Simulation summary

rhombohedral Ga₇P₅As₂ (R3m), (101̄0) biaxial strain, ε = -1.5%
functional: revPBE+D3
calculated band-gap energy: 1.16 eV